First-principles data

Formula; Symmetry; Theory; Remark; Conduction-band effective mass [m_e]
K4AgAuBr10; P4mm; DFT (r2SCAN); doubtful; 0.23
Ca₂Al₃GaB₄O₁₄; R3; BEEF-vdW; -; 0.62
CsICl₆; R3̄m; mBEEF; doubtful; 1.08
1T-PtS₂; -; HSE06+D3; -; 0.32